First-principles data

Formula  Symmetry  Case  Method  Remark  EA [eV]
KAuS3  C2/c  (001) surface, 3.4 Å film  HISS  -  2.2
ordered Mg0.2Cd0.8S  I-4m2, tetragonal  (100)-oriented surface, 8.2 Å film  N12-SX  -  3.5
Cs3RbNa2As2  P3m1  (11-20) surface, 5.4 Å film  WC  -  0.8
Sr2AuN  R-3m, rhombohedral  (11-20)-oriented surface, 7.6 Å film  DFT (r2SCAN)  -  2.1
BaGaGeH  P3m1  (11-20) surface, 8.6 Å film  r2SCAN+D3(BJ)  -  3.0
Ta2W2MoS10  Cm, monoclinic  two-dimensional (2D) nanosheet, 1 layer  N12  -  5.4
Ga2GeS  I-42d, tetragonal  (110)-oriented surface, 4.0 Å film  hybrid DFT (HSE06)  -  3.4
Ga2Al3P3Sb2  Imm2  (100) surface, 8.1 Å film  DFT (r2SCAN)  -  4.1
H3CdSI3  P1, triclinic  two-dimensional (2D) nanosheet, 4 layers  GAM  doubtful  3.2
Ti3Pt2NiGe3  P3m1, trigonal  (11-20)-oriented surface, 8.2 Å film  hybrid DFT (HSE06)  -  4.0
CsAgTeS3  P21/c, monoclinic  (001)-oriented surface, 4.1 Å film  DFT (LDA)  -  3.7
In2BSb3  I-4m2, tetragonal  (100)-oriented surface, 8.5 Å film  hybrid DFT (HSE06)  doubtful  4.1
ordered CdS0.6Se0.4  Immm, orthorhombic  (100)-oriented surface, 7.7 Å film  SCAN+rVV10  -  4.9
CdAl4Sb4S  R3m, rhombohedral  (11-20)-oriented surface, 8.7 Å film  mBEEF  -  4.1
In2Ga3P4As  Cm, monoclinic  (010)-oriented surface, 4.0 Å film  DFT (r2SCAN)  -  3.6
ordered Hg0.5Zn0.5S  Cm, monoclinic  (010)-oriented surface, 3.9 Å film  DFT (PBEsol)  -  4.0
AgGaOS  P21/c, monoclinic  (001)-oriented surface, 5.8 Å film  HISS  -  3.6
Hf4PtS10  C2/m, monoclinic  two-dimensional (2D) nanosheet, 2 layers  DFT (LDA)  -  5.3
ordered GaSe0.5S0.5  R3m, rhombohedral  two-dimensional (2D) nanosheet, 3 layers  PBE0@PBE  doubtful  3.0
SrTl2O2  R-3m  sheet, 2 layers  DFT (LDA)  -  3.4
ZrSn3Se8  P2/m, monoclinic  two-dimensional (2D) nanosheet, 1 layer  HISS  -  5.8
Hf3N4 (hafnium(IV) nitride)  C2/m, monoclinic  (001)-oriented surface, 10.8 Å film  HSEsol  -  3.3
HfPt2S6  R-3, rhombohedral  two-dimensional (2D) nanosheet, 3 layers  rVV10  -  5.0
CuBiO3  -  (001) surface slab, about 13 Å thick (on the ordered crystal's own axes), with P for the outermost Bi  DFT (r2SCAN)  -  6.6
CdHg3S2Te2  R3m, rhombohedral  (11-20)-oriented surface, 6.6 Å film  hybrid DFT (HSE06)  -  4.1
Ba2PtAs2  C2/m, monoclinic  (010)-oriented surface, 4.3 Å film  DFT (r2SCAN)  -  2.0
BaCdOS  P63mc, hexagonal  (11-20)-oriented surface, 4.2 Å film  DFT (PBEsol)  -  2.2
RbTmO2  R-3m, rhombohedral  (11-20)-oriented surface, 3.4 Å film  DFT (r2SCAN)  -  2.2
HgZn2S2Te  Imm2  (100) surface, 6.0 Å film  DFT (PBEsol)  -  3.9
BaCdS2  Pnma, orthorhombic  (001)-oriented surface, 6.9 Å film  HISS  -  3.4
Cs2TeCl4Br2  I4/mmm  (100) surface, 3.8 Å film  DFT (LDA)  -  3.6
Hf2PtNiSi2  R3m, rhombohedral  (11-20)-oriented surface, 10.4 Å film  DFT (PBEsol)  -  4.1